Crystal; System; Theory; Remark; Result
0.25 ML O(hcp)/Ru(0001)-(2×2); "C atom (in CO; bonded to O, and to Ru of the surface) of the adsorbed product of the step Ru(dmbd)(CO)3 → Ru(dmbd)(CO)2* + CO* (dmbd = 2,3-dimethylbutadiene), at a coverage of 0.99/nm²"; r2SCAN+rVV10; the product may have lower forms; "C–O bond length 1.15 angstrom; r(C_ads–Ru_surf) 1.88 angstrom; z coordinate relative to the highest non-hydrogen atom of the slab without adsorbate 0.8 angstrom"
monoclinic HfO2(001) after amination, with bridge-bonded NH2 at 3.8 nm⁻² and bridge-bonded OH at 3.8 nm⁻²; "C atom (in C5H7O2; bonded to O and 2 C; one of 2 alike) of reacted acetylacetone (enol) (split into C5H7O2 (on Hf) and H (on N)), at a coverage of 0.95/nm²"; r2SCAN+rVV10; "the surface is metastable, as it has a lower form; other products may be lower"; "C–O bond length 1.30 angstrom; C-C bond length (min) 1.38 angstrom; largest bond length d(C–C) 1.50 angstrom; z coordinate relative to the highest non-hydrogen atom of the slab without adsorbate 1.3 angstrom"
half-monolayer (2×1) phase of O in triply coordinated sites on Mo(110); "C atom (in C8H10O2Ru; bonded to O and Ru) of reacted tricarbonyl(2,3-dimethylbutadiene)ruthenium (split into C8H10O2Ru (on Mo and O) and CO (on Mo)), at a coverage of 0.89/nm²"; r2SCAN+rVV10; other products may be lower; "C–O bond length 1.15 angstrom; C–Ru bond length 1.86 angstrom; z coordinate relative to the highest non-hydrogen atom of the slab without adsorbate 2.1 angstrom"
corundum (Al2O3); carbon interstitial, C1-symmetric defect with net charge 0; RPBE at r2SCAN's lattice; -; bond length r(C–O) in the defect centre 1.321 angstrom
dried amorphous SiO2, with strained, exposed Si and 1.4 free OH per nm²; "C atom (in C7H5CoO2; bonded to O and Co, and to O of the surface) of reacted CoCp(CO)2 (inserted into a surface Si-O bond), coverage 0.69 per nm²"; r2SCAN+rVV10; "one small patch, and a learned potential made the glass; the surface is metastable, as it has a lower form; other products may be lower"; "C–O bond length 1.21 angstrom; C–Co bond length 1.89 angstrom; r(C_ads–O_surf) 1.37 angstrom; z coordinate relative to the highest non-hydrogen atom of the slab without adsorbate -0.7 angstrom"